a bilayer of α-In2Se3 (fourfold side up) on α-In2Se3 (fourfold side down) in AbBcA AcBbA stacking (layers pressed together at 0.5 GPa, registry given from bottom to top, anions as capital letters) was studied in r²SCAN+rVV10 (remark: not checked against measurements; a layer's own planes slip at some shifts, so it may keep its form only by symmetry), where its energy (enthalpy) relative to AbBcA BaCcB stacking equals 135.13 meV per unit cell and its spacing of the atomic planes bounding the van der Waals gap equals 3.757 angstrom.